- CaZnCdSeO6 [R3]: HSE (remark: doubtful: the cells may differ in a second way, such as a distortion that only some of them made, so their differences needn't come from the stated change) calculated min. direct gap 3.506 eV
- NbSe₂Cl₂, two-dimensional structure, in-plane uniaxial ε = -1%, ⊥ shortest lattice translation: HSE12 calculated min. direct gap 2.506 eV
- C₁₈H₁₅ClF₃NO [P1, No. 1]: HSE06+D3(BJ) calculated min. direct gap 4.582 eV
- cesium potassium selenide CsKSe [P4/nmm, No. 129]: r²SCAN calculated min. direct gap 2.557 eV
- potassium gallium arsenide K₂Ga₂As₃ [P2₁/c, No. 14], +0.75% uniaxial strain parallel to [100]: GAM calculated min. direct gap 1.160 eV
- C₆H₁₀O₆ [C2, No. 5], at a pressure of 4 GPa: HSE06+D3 calculated min. direct gap 5.886 eV, hole eff. mass (directional harmonic avg.) 2.041 m_0
- ordered Ba₀.₅Ca₀.₅TiO₃ [Pmm2, No. 25], lattice fixed to that of BaSrTi₂O₆: r²SCAN calculated min. direct gap 2.779 eV
- vacancy-ordered double perovskite Cs₂TeI₆: r²SCAN calculated min. direct gap 1.892 eV
- ordered Sn₀.₅Ge₀.₅Se [Pm, No. 6], +0.75% uniaxial strain parallel to [010]: rev-vdW-DF2 calculated min. direct gap 0.618 eV
- Sn₃Ge₃Se₅Te [P4mm, No. 99]: r2SCANh calculated min. direct gap 0.734 eV
- C₃H₁₂AlN [R3m, No. 160]: HSE06+D3 calculated min. direct gap 6.821 eV
- LiCuZnHfS₄ [P222, No. 16], +2% uniaxial strain parallel to [010]: HSE calculated min. direct gap 2.712 eV, hole eff. mass (directional harmonic avg.) 1.377 m_0, E_strain 0.832 meV per atom, axial stress under uniaxial loading (tensile positive) 0.714 GPa
- C₄H₈N₂S₂ [C2/c, No. 15], at a pressure of 6 GPa: HSE06+D3 calculated min. direct gap 4.967 eV
- SnPb₄S₂Te₃ [I4mm, No. 107], biaxial ε_∥ = +1.6%, (001) plane: HSE calculated min. direct gap 0.450 eV, E_strain 5.528 meV per atom, mean biaxial stress (tension positive) 1.738 GPa
- C₆H₆S₆ [P2₁/c, No. 14], +2.4% uniaxial deformation along [010], cell otherwise fixed: HSE06+D3 (remark: doubtful: a control may not isolate what it is meant to, or may not be quite as described) calculated min. direct gap 3.559 eV, hole eff. mass (directional harmonic avg.) 3.907 m_0, E_strain 0.610 meV per atom
- rubidium magnesium bismuth chloride RbMgBiCl₆ [P312, No. 149], at a pressure of 3 GPa: HSE calculated min. direct gap 4.984 eV, median optical transition energy E_med 10.29 eV